| formula | case | functional | remark | binding energy, positive = bound, referenced to 3 separate H interstitial atoms 4.9 Å into the amorphous InGa₃Zn₂O₈, at EF = EV(a-InGa₃Zn₂O₈) [eV] |
|---|---|---|---|---|
| complex of a Ga vacancy and 3 added H near the a-HfO₂/a-InGa₃Zn₂O₈ interface | 3.0 Å deep in a-InGa₃Zn₂O₈, measured from interface 1 | DFT-r2SCAN | one site in one model; the defect moves or rebonds away from this site; includes a wider rearrangement of the stack; not checked against measurements | -0.43 |